Computed values

| Crystal | Symmetry | Theory | Result |
|---|---|---|---|
| MgMn$_{2}$B$_{2}$ | I4/mmm | DFT (PBEsol) | elastic modulus C$_{13}$ 123.3 GPa; elastic modulus C$_{33}$ 441.4 GPa; elastic modulus C$_{44}$ 133.7 GPa; largest atomic spin magnetic moment 0.481 μB; Poisson's ratio (Voigt–Reuss–Hill average) 0.313 |
| Ga$_{2}$Al$_{4}$Sb$_{3}$As$_{3}$ | P3m1 | r2SCAN meta-GGA | elastic modulus C$_{13}$ 28.31 GPa; elastic modulus C$_{33}$ 139.5 GPa; elastic modulus C$_{44}$ 30.43 GPa; Poisson's ratio (Voigt–Reuss–Hill average) 0.252; Vickers hardness (empirical model) 5.695 GPa; v$_{L}$ (polycrystal) 5.043 km s⁻¹ |
| BaSrSbCl | R3m | DFT (PBEsol) | elastic modulus C$_{13}$ 17.46 GPa; elastic modulus C$_{33}$ 23.50 GPa; elastic modulus C$_{44}$ 15.20 GPa; Poisson's ratio (Voigt–Reuss–Hill average) 0.292; v$_{L}$ (polycrystal) 2.949 km s⁻¹; polycrystalline transverse sound velocity 1.599 km s⁻¹ |
| Ir2CoNiAl4 | P4mm | HSE06 hybrid DFT | elastic modulus C$_{13}$ 121.9 GPa; elastic modulus C$_{33}$ 347.0 GPa; elastic modulus C$_{44}$ 134.9 GPa; largest atomic spin magnetic moment 1.342 μB; Poisson's ratio (Voigt–Reuss–Hill average) 0.235; v$_{L}$ (polycrystal) 6.119 km s⁻¹ |
| Nb$_{2}$Rh$_{2}$GaBi | I$\bar{4}$2d | DFT (PBEsol) | elastic modulus C$_{13}$ 128.2 GPa; elastic modulus C$_{33}$ 236.8 GPa; elastic modulus C$_{44}$ 66.88 GPa; Poisson's ratio (Voigt–Reuss–Hill average) 0.333; v$_{L}$ (polycrystal) 5.014 km s⁻¹; polycrystalline transverse sound velocity 2.507 km s⁻¹ |
| Rh2Au | P-3m1 | DFT (PBEsol) | elastic modulus C$_{13}$ 155.9 GPa; elastic modulus C$_{33}$ 373.8 GPa; elastic modulus C$_{44}$ 78.54 GPa; Poisson's ratio (Voigt–Reuss–Hill average) 0.325; v$_{L}$ (polycrystal) 4.921 km s⁻¹; polycrystalline transverse sound velocity 2.506 km s⁻¹ |
| CrTa$_{2}$CN$_{2}$ | I4/mmm | DFT (PBEsol) | elastic modulus C$_{13}$ 156.0 GPa; elastic modulus C$_{33}$ 337.5 GPa; elastic modulus C$_{44}$ 92.41 GPa; largest atomic spin magnetic moment 1.692 μB; Poisson's ratio (Voigt–Reuss–Hill average) 0.292; v$_{L}$ (polycrystal) 6.115 km s⁻¹ |
| Co2PtPd | P4/mmm | DFT-LDA | elastic modulus C$_{13}$ 191.0 GPa; elastic modulus C$_{33}$ 345.8 GPa; elastic modulus C$_{44}$ 153.8 GPa; largest atomic spin magnetic moment 1.847 μB; MAE per atom (> 0 for easy axis) 0.462 meV atom⁻¹; magnetocrystalline anisotropy energy density (positive for an easy axis) 5.928 MJ/m³ |
| LaInSe$_{3}$ | R3m | rev-vdW-DF2 | elastic modulus C$_{13}$ 19.03 GPa; elastic modulus C$_{33}$ 43.42 GPa; elastic modulus C$_{44}$ 11.61 GPa; Poisson's ratio (Voigt–Reuss–Hill average) 0.306 |
| CdMg2S2Se | R3m | r2SCAN meta-GGA | elastic modulus C$_{13}$ 38.55 GPa; elastic modulus C$_{33}$ 95.07 GPa; elastic modulus C$_{44}$ 15.98 GPa; Poisson's ratio (Voigt–Reuss–Hill average) 0.352; v$_{L}$ (polycrystal) 4.877 km s⁻¹; polycrystalline transverse sound velocity 2.332 km s⁻¹ |
| PbB$_{2}$ZrO$_{6}$ | R$\bar{3}$ | r2SCAN meta-GGA | elastic modulus C$_{13}$ 83.09 GPa; elastic modulus C$_{33}$ 109.5 GPa; elastic modulus C$_{44}$ 36.75 GPa; Poisson's ratio (Voigt–Reuss–Hill average) 0.317; v$_{L}$ (polycrystal) 5.654 km s⁻¹; polycrystalline transverse sound velocity 2.928 km s⁻¹ |
| HgSbAs | P3m1 | r2SCAN meta-GGA | elastic modulus C$_{13}$ 11.66 GPa; elastic modulus C$_{33}$ 8.36 GPa; elastic modulus C$_{44}$ 9.57 GPa; Poisson's ratio (Voigt–Reuss–Hill average) 0.221; v$_{L}$ (polycrystal) 1.903 km s⁻¹; polycrystalline transverse sound velocity 1.139 km s⁻¹ |